Calculated properties

compound	case	functional	work function [eV]
triiron aluminide	(110) surface slab, approximately 8 Å thick, with Ru on the outermost Fe sites	DFT-PBEsol	4.8